First-principles data

Crystal	Space group	Functional	Result
triclinic Li7AlNb2O10	P-1, triclinic	r2SCAN	ρ 3.89 g/cm³; energy relative to competing phases 18 meV/atom; cohesive energy per atom 5.47 eV/atom
orthorhombic ScTi5N4	Pmmm, orthorhombic	r2SCAN	shear modulus 135 GPa; elastic modulus 330 GPa